First-principles data

| Formula | Symmetry | Functional | E_f [eV per atom] |
|---|---|---|---|
| trigonal KAsS2 | #164 | HSE06 | -0.49 |